Calculated properties

Calculations on O on N's site next to interstitial F in wurtzite GaN (space group P63mc) (charge +1, spin 1/2, about C1 symmetry, nucleus: Ga with 4 N at 1.94 to 1.95 Å, 1.95 Å from the atom with the most spin) with PBEsol on HSE06 geometries (remark: this charge is never the stable one) yield an e²qQ/h for ⁶⁹Ga of 14.6 MHz and a ∫(ρ↑ − ρ↓) dV over the atom's Voronoi cell of -0.005 electrons.
With PBEsol on HSE06 geometries, we obtain for a vacant Ga site paired with F substituting for O in β-Ga2O3 (space group C2/m) (charge -1, spin 1/2, on the Ga site with 4 O at a mean 1.84 Å and the O site with 3 Ga at a mean 1.91 Å, about Cs symmetry, nucleus: Ga with 6 O at 1.91 to 2.09 Å, 1.97 Å from the atom with the most spin, mean of 2 alike) an e²qQ/h for ⁶⁹Ga of 10.9 MHz and a ∫(ρ↑ − ρ↓) dV over the atom's Voronoi cell of -0.006 electrons.